DFT results

r2SCAN+rVV10 with HSE06 band edges predicts that a Si_{N} center in C6H4Ag2N8 (Pna21, #33) (position 4a, x/a = 0.15, y/b = 0.28, z/c = 0.47) has a unpaired electrons (charge +1) of 0.00, a unpaired electrons (charge 0) of 1 and a unpaired electrons (charge -1) of 0.00. r2SCAN+rVV10 with HSE06 band edges predicts that Ca on Cs's site in anti-CdCl2-type Cs2O (R-3m) has a unpaired electrons (charge +1) of 0.00 and a unpaired electrons (charge 0) of 1.